amorphous InGaZnO4 of low density (4.75 g/cm³), O atom (bonded to 3 In at 2.03 to 2.13 Å), defect-free, quenched sample 2 by HSE06 on r²SCAN geometries (remark: such values missed their lab check; a learned potential made the glass) => ¹⁷O NMR quadrupolar coupling parameter C_Q 6.10 MHz